DFT results

an M-phase (P21/c) Hf₀.₅Zr₀.₅O₂ (100) film with 6 layers of metal ions and vacuum on both sides (layered Hf/Zr ordering, 2 adsorbed HCl per face, 27 Å² surface cell) was studied in one-shot HSE06 on r2SCAN+rVV10 orbitals and geometries (remark: not checked against measurements), where its surface energy (mean of both faces, relative to the crystal and free HCl at 0 K) equals -0.1 J/m², its energy relative to the bulk monoclinic (P21/c) phase and free HCl at 0 K equals -22.5 meV per cation and its energy change from the bare film (per HCl taken up, negative if favorable) equals -1.538 eV.